Computed values

Task: estimate the r²SCAN+rVV10 result for Mo5P3 in P63/mcm.
Answer: crystal density 8.62 g/cm3, energy above the lowest-energy combination of other phases 184 meV atom⁻¹, cohesive energy of the solid 5.45 eV atom⁻¹ and total DOS at the Fermi energy 0.58 per eV per atom

Q: What does r²SCAN+rVV10 give for LiBiS2 in Pnma?
A: The crystal density is 5.01 g/cm3, the energy above the lowest-energy combination of other phases is 28 meV atom⁻¹ and the cohesive energy of the solid is 3.41 eV atom⁻¹.

Task: estimate the PBEsol result for MnNi4Al6 in Immm, No. 71.
Answer: crystal density 5.40 g/cm3, energy above the lowest-energy combination of other phases 65 meV atom⁻¹ and total DOS at the Fermi energy 0.33 per eV per atom

Task: estimate the r²SCAN+U result for Fe4Mo2O9 in P-1.
Answer: energy lowering from the trial's own spin structure to the most stable one found, whether collinear or non-collinear 0.9 meV per magnetic atom, noncollinear stabilization energy with the crystal structure held fixed 0.6 meV per magnetic atom, angle between the closest noncollinear magnetic moments 162 °, energy gain of noncollinear order over the lowest collinear state 0.9 meV per magnetic atom, stabilization energy of the lowest collinear or noncollinear state relative to the ferromagnet 270 meV per magnetic atom and μ₀M (noncollinearity allowed) 0.00 T

Q: What does r2SCAN give for MgW2MoN6 in Cmcm, No. 63?
A: The E_form is -0.27 eV atom⁻¹.

In the lab, As2Se3 (rhomb) shows a formation enthalpy of -102.5 kJ/mol, or -0.2125 eV/atom (298 K).
Task: estimate the r2SCAN result for As2Se3 in Pbcn, No. 60.
Answer: E_form -0.11 eV atom⁻¹

Task: estimate the r²SCAN+rVV10 result for NiCoMnMo4B7N7Se2S6Cl6 (0001) in P3, No. 143.
Answer: E_surf 0.12 J/m2

Task: estimate the r²SCAN+rVV10 result for La2MgSnTe6 in Pm.
Answer: total magnetic moment per atom 0.00 μ_B/atom